Boltzmann equation in r2SCAN+U run on Cu11V6O26 (P-1) (remark: without scattering by spins) finished: lattice thermal conductivity anisotropy κ_max/κ_min at 300 K (r2SCAN+U, BTE) = 1.70, κ_lat along the lowest-conductivity axis (T = 300 K, BTE, r²SCAN+U) = 1.45 W/mK, r2SCAN+U direction-averaged lattice thermal conductivity κL at 300 K = 1.97 W/mK
Boltzmann equation in r2SCAN+U run on InMoO4 (Cmmm) (remark: without scattering by spins) finished: lattice thermal conductivity anisotropy κ_max/κ_min at 300 K (r2SCAN+U, BTE) = 2.87, κ_lat along the lowest-conductivity axis (T = 300 K, BTE, r²SCAN+U) = 9.74 W/mK, r2SCAN+U direction-averaged lattice thermal conductivity κL at 300 K = 17.3 W/mK
Boltzmann equation in r2SCAN+U run on CaCu3O4 (Pm-3n) (remark: without scattering by spins) finished: lattice thermal conductivity anisotropy κ_max/κ_min at 300 K (r2SCAN+U, BTE) = 1.00, κ_lat along the lowest-conductivity axis (T = 300 K, BTE, r²SCAN+U) = 17.40 W/mK, r2SCAN+U BTE lattice thermal conductivity κ_lat at 300 K, averaged over x, y and z = 17.40 W/mK
Boltzmann equation in r2SCAN+U run on FeCrTeO6 (P4_2nm) (remark: without scattering by spins) finished: lattice thermal conductivity anisotropy κ_max/κ_min at 300 K (r2SCAN+U, BTE) = 1.13, κ_lat along the lowest-conductivity axis (T = 300 K, BTE, r²SCAN+U) = 23.76 W/mK, r2SCAN+U direction-averaged lattice thermal conductivity κL at 300 K = 24.81 W/mK
Boltzmann equation in r2SCAN+U run on ZnFeF4 (Cmmm) (remark: without scattering by spins) finished: lattice thermal conductivity anisotropy κ_max/κ_min at 300 K (r2SCAN+U, BTE) = 1.42, κ_lat along the lowest-conductivity axis (T = 300 K, BTE, r²SCAN+U) = 6.05 W/mK, r2SCAN+U BTE lattice thermal conductivity κ_lat at 300 K, averaged over x, y and z = 6.97 W/mK, κl,avg at T = 300 K and grain size d = 20 nm from r²SCAN+U = 4.13 W/mK
Boltzmann equation in r2SCAN+U run on MnAsO4 (P2_1/c) (remark: without scattering by spins) finished: lattice thermal conductivity anisotropy κ_max/κ_min at 300 K (r2SCAN+U, BTE) = 1.83, κ_lat along the lowest-conductivity axis (T = 300 K, BTE, r²SCAN+U) = 2.32 W/mK, r2SCAN+U direction-averaged lattice thermal conductivity κL at 300 K = 3.43 W/mK
Boltzmann equation in r2SCAN+U run on FeTiSbO6 (P4_2nm) (remark: without scattering by spins) finished: lattice thermal conductivity anisotropy κ_max/κ_min at 300 K (r2SCAN+U, BTE) = 1.13, κ_lat along the lowest-conductivity axis (T = 300 K, BTE, r²SCAN+U) = 13.52 W/mK, r2SCAN+U direction-averaged lattice thermal conductivity κL at 300 K = 14.09 W/mK
Boltzmann equation in r2SCAN+U run on SrMgNi(PO4)2 (P-1) (remark: without scattering by spins) finished: lattice thermal conductivity anisotropy κ_max/κ_min at 300 K (r2SCAN+U, BTE) = 1.35, lattice thermal conductivity along the least conductive direction at 300 K (r2SCAN+U) = 2.45 W/mK, r2SCAN+U BTE lattice thermal conductivity κ_lat at 300 K, averaged over x, y and z = 2.75 W/mK
Boltzmann equation in r2SCAN+U run on beta-NiC2O4 (remark: without scattering by spins) finished: lattice thermal conductivity anisotropy κ_max/κ_min at 300 K (r2SCAN+U, BTE) = 2.59, κ_lat along the lowest-conductivity axis (T = 300 K, BTE, r²SCAN+U) = 5.07 W/mK, r2SCAN+U direction-averaged lattice thermal conductivity κL at 300 K = 8.06 W/mK
Boltzmann equation in r2SCAN+U run on orthorhombic GdMnO3 (remark: without scattering by spins) finished: lattice thermal conductivity anisotropy κ_max/κ_min at 300 K (r2SCAN+U, BTE) = 1.37, κ_lat along the lowest-conductivity axis (T = 300 K, BTE, r²SCAN+U) = 4.95 W/mK, r2SCAN+U direction-averaged lattice thermal conductivity κL at 300 K = 5.78 W/mK
Boltzmann equation in r2SCAN+U run on Zn2CoTeO6 (C2/c) (remark: without scattering by spins) finished: lattice thermal conductivity anisotropy κ_max/κ_min at 300 K (r2SCAN+U, BTE) = 1.62, κ_lat along the lowest-conductivity axis (T = 300 K, BTE, r²SCAN+U) = 8.16 W/mK, r2SCAN+U direction-averaged lattice thermal conductivity κL at 300 K = 11.03 W/mK
Boltzmann equation in r2SCAN+U run on spinel CoCr2O4 (Fd-3m) (remark: without scattering by spins) finished: lattice thermal conductivity anisotropy κ_max/κ_min at 300 K (r2SCAN+U, BTE) = 1.00, κ_lat along the lowest-conductivity axis (T = 300 K, BTE, r²SCAN+U) = 54.06 W/mK, r2SCAN+U direction-averaged lattice thermal conductivity κL at 300 K = 54.1 W/mK